DFT results

When a (001)-oriented film of GeO2 (thickness ≈ 10 Å) is calculated with r2SCAN, the computed band gap is 3.30 eV.
When Hf substituting for Zr in Sc3Zr (space group P-6m2) (1 in 9) is calculated with HSE06, the density of states within about 0.4 eV of the Fermi level is 1.251 states/eV per atom.
When manganese on the ruthenium site in tetragonal RuRhPt2Al4 (space group No. 99) (sublattice concentration 1/4) is calculated with r2SCAN, the density of states within about 0.4 eV of the Fermi level is 0.322 states/eV per atom, the spin polarisation near the Fermi level is -4.81 %, the net spin moment of the cell is 3.068 μB and the largest spin moment on one atom is 3.457 μB.
When triclinic Cd3Hg2STe4(010) surface (space group No. 1) (9.0 Å thick) is calculated with HSE06, the computed band gap is 1.82 eV.
We ran rev-vdW-DF2 on the (11-20) surface of In5NP2Sb2 (space group R3m) (8.4 Å film) (remark: doubtful: it includes the strain energy of another functional's geometry) and found that its surface energy is 0.33 J/m².
We ran PBEsol on a neutral mercury-site vacancy in rhombohedral SrHgO2 (space group No. 166) (simulation box of 28 atoms) and found that its mean outward shift of the defect site's first shell of neighbours is 0.150 Å and its largest shift of a host atom is 0.150 Å.
When a sheet of Ag2CdP2S6 (space group C2/c) (2 layers) is calculated with HLE17, the ionization potential is 7.70 eV.
When a neutral rhodium interstitial in hexagonal Mg2RhGa (space group No. 194) (simulation box of 32 atoms) is calculated with HSE06, the density of states within about 0.4 eV of the Fermi level is 0.346 states/eV per atom.
We ran SevenNet-0 (machine-learned potential) on tetragonal PtRhNiAl3 (space group No. 139) and found that its shear modulus (Hill average) is 27.76 GPa, its Young's modulus (Hill average) is 76.91 GPa, its highest zone-centre vibration of the computed cell is 335.1 cm⁻¹, its Poisson's ratio (Hill average) is 0.385, its longitudinal speed of sound in a polycrystal is 4.070 km/s and its transverse speed of sound in a polycrystal is 1.759 km/s.
When monoclinic IrRhP4 (space group No. 7) is calculated with WC (remark: doubtful: it includes the strain energy of another functional's geometry), the energy of mixing from RhP2 and IrP2 in the P21/c structure is -0.907 meV/atom.
When a neutral platinum-site vacancy (next to 6 In, 4 Pd and 2 Pt) in monoclinic PtPdIn (space group No. 12) (vs. pure elements, 36 atoms/cell) is calculated with BLYP (remark: doubtful: it includes the strain energy of another functional's geometry), the defect formation energy is 0.26 eV.
When monoclinic RbAgS3(001) surface (space group No. 15) (14.0 Å thick) is calculated with rMS-RPBEl, the computed smallest direct gap is 2.063 eV.